Simulation summary

We ran rSCAN on the (111) Pd surface (d_slab = 11.4 Å) (remark: doubtful: it includes the strain energy of another functional's geometry) and found that its surface energy is 1.54 J/m². Experiment gives Pd (fcc, Fm-3m) a mean surface energy of 2.1 J/m².
We ran GGA-PBE on the (110) orthorhombic Ni₂CoFe surface (space group No. 25) (d_slab = 8.1 Å) and found that its surface energy is 1.98 J/m².
We ran RPBE on the (112̄0) rhombohedral ordered In₀.₅Ga₀.₅Te surface (space group No. 166) (d_slab = 4.2 Å) and found that its surface energy is 0.00 J/m².
We ran GGA-PBEsol on the (001) monoclinic ordered Ge₀.₅Si₀.₅O₂ surface (space group No. 5) (d_slab = 6.3 Å) and found that its surface energy is 1.35 J/m².
When the (110) orthorhombic AuNi₂Ir surface (space group No. 47) (d_slab = 8.7 Å) is calculated with GGA-PBE, the surface energy is 1.56 J/m².
We ran MACE-MPA-0+D3(BJ) (machine-learned potential) on the (0001) surface of Mg2Pt3O8 (space group R-3m) (14.5 Å film) and found that its surface energy is 1.00 J/m².
We ran GGA-PBEsol on the (110) surface of MnCoAl2 (space group P4/mmm) (4.0 Å film) and found that its surface energy is 2.29 J/m².
When the (112̄0) trigonal ordered Mg₀.₅Zn₀.₅O surface (space group No. 156) (d_slab = 6.5 Å) is calculated with GGA-PBEsol, the surface energy is 1.22 J/m².
We ran GGA-PBE on the (101̄0) hexagonal Sn₂CGe surface (space group No. 186) (d_slab = 6.8 Å) (remark: doubtful: it includes the strain energy of another functional's geometry) and found that its surface energy is 0.54 J/m².
When the (001) surface of high-temperature clinoenstatite (MgSiO3) (space group C2/c) (7.4 Å film) is calculated with GGA-PBE, the surface energy is 1.38 J/m².
We ran PBE+D3(BJ) on the (010) monoclinic ordered GaAs₀.₆Sb₀.₄ surface (space group No. 8) (d_slab = 8.4 Å) (remark: doubtful: it includes the strain energy of another functional's geometry) and found that its surface energy is 0.72 J/m².
When the (001) surface of FePdSi2 (space group P21) (14.0 Å film) is calculated with MACE-MPA-0 (machine-learned potential), the surface energy is 1.47 J/m².
We ran SevenNet-0 (machine-learned potential) on the (112̄0) rhombohedral ordered LiTa₀.₅Nb₀.₅O₃ surface (space group No. 148) (d_slab = 10.3 Å) and found that its surface energy is 0.88 J/m².
When the (110) tetragonal Pd₂ScNa surface (space group No. 123) (d_slab = 6.8 Å) is calculated with PET-OMAD-S (machine-learned potential), the surface energy is 0.95 J/m².
When the (100) tetragonal PdF₄ surface (space group No. 109) (d_slab = 9.9 Å) is calculated with GGA-PBEsol, the surface energy is 0.65 J/m².
We ran LDA on the (010) orthorhombic NbTa₂C₃ surface (space group No. 71) (d_slab = 4.5 Å) (remark: doubtful: it includes the strain energy of another functional's geometry) and found that its surface energy is 2.21 J/m².
We ran PET-OMAD-S+D3(BJ) (machine-learned potential) on the (001) surface of W2MoSi6 (space group C222) (19.8 Å film) and found that its surface energy is 2.81 J/m².
When the (010) monoclinic Ti₄CN₃ surface (space group No. 12) (d_slab = 6.0 Å) is calculated with GGA-PBEsol, the surface energy is 3.26 J/m².
We ran GGA-PBEsol on the (010) surface of Ge2BiSbTe5 (space group Cm) (9.1 Å film) and found that its surface energy is 0.27 J/m².
When the (112̄0) trigonal AlTi₃N₄ surface (space group No. 156) (d_slab = 4.8 Å) is calculated with GGA-PBEsol, the surface energy is 1.70 J/m².
When the (112̄0) rhombohedral ordered CdS₀.₅Se₀.₅ surface (space group No. 166) (d_slab = 8.0 Å) is calculated with optB86b-vdW (remark: doubtful: it includes the strain energy of another functional's geometry), the surface energy is 0.69 J/m².
When the (110) tetragonal ordered Hf₀.₅Zr₀.₅C surface (space group No. 123) (d_slab = 9.4 Å) is calculated with PET-OMAD-S (machine-learned potential), the surface energy is 1.86 J/m².
We ran revTPSS on the (11-20) surface of ScGaMgO4 (space group R3m) (5.0 Å film) (remark: doubtful: it includes the strain energy of another functional's geometry) and found that its surface energy is 1.34 J/m².
We ran GGA-PBE on the (100) face of rutile (TiO₂) (d_slab = 9.2 Å) and found that its surface energy is 0.59 J/m². In the lab, TiO2 (rutile, P42/mnm) shows a mean surface energy of 2.2 J/m² (surface enthalpy).